Relaxed structures from a DFT study of MgCp2 adsorbed on a free monolayer of WSe2

They can include metastable forms and reference structures, such as a clean host or a free molecule. Learned potentials proposed many of the starting structures, and made any amorphous part.

A slab (C10H10MgSe32W16), relaxed in r2SCAN+rVV10 with the first atom held:
69
Lattice="13.1999 0 0 -6.5999 11.4314 0 0 0 24" pbc="T T F"
Se 1.65 0.953 5
Se 4.953 0.953 5
Se 8.252 0.954 5.004
Se 11.551 0.954 5.004
Se 0.001 3.813 5.003
Se 3.302 3.815 5
Se 6.601 3.813 5.001
Se 9.902 3.812 5.002
Se -1.649 6.67 5.005
Se 1.652 6.672 5.004
Se 4.951 6.671 5.003
Se 8.252 6.671 5.003
Se -3.299 9.527 5.004
Se 0.001 9.527 5.005
Se 3.302 9.528 5.005
Se 6.601 9.528 5.004
W 0.001 1.907 6.667
W 3.304 1.909 6.662
W 6.601 1.908 6.665
W 9.902 1.907 6.669
W -1.649 4.765 6.668
W 1.653 4.766 6.666
W 4.952 4.765 6.666
W 8.251 4.766 6.666
W -3.299 7.623 6.67
W 0.001 7.622 6.67
W 3.302 7.623 6.669
W 6.602 7.622 6.667
W -4.949 10.48 6.668
W -1.649 10.481 6.668
W 1.651 10.479 6.668
W 4.952 10.481 6.669
Se 1.657 0.959 8.325
Se 4.951 0.956 8.33
Se 8.248 0.954 8.33
Se 11.552 0.955 8.336
Se 0.004 3.812 8.33
Se 3.303 3.812 8.33
Se 6.602 3.813 8.332
Se 9.898 3.815 8.331
Se -1.65 6.669 8.335
Se 1.652 6.669 8.333
Se 4.953 6.67 8.333
Se 8.251 6.669 8.333
Se -3.3 9.529 8.334
Se 0 9.528 8.333
Se 3.302 9.529 8.335
Se 6.601 9.526 8.333
H -6.072 11.419 10.745
H 9.572 1.828 10.861
H -1.569 3.565 10.96
H 5.164 9.79 11.596
C 10.032 2.223 11.757
C 11.115 3.138 11.809
C -6.37 11.266 11.771
C 5.794 10.408 12.221
Mg 11.815 1.154 12.79
C 0.824 0.443 12.906
H 1.648 1.142 12.892
C 9.643 1.928 13.088
C -1.806 3.409 13.172
H 8.839 1.27 13.383
H -1.043 4.078 13.542
C 5.748 10.486 13.637
C 10.484 2.662 13.963
C -6.445 11.392 14.059
H 5.076 9.942 14.284
H 10.434 2.66 15.042
H 0.379 0.228 15.081
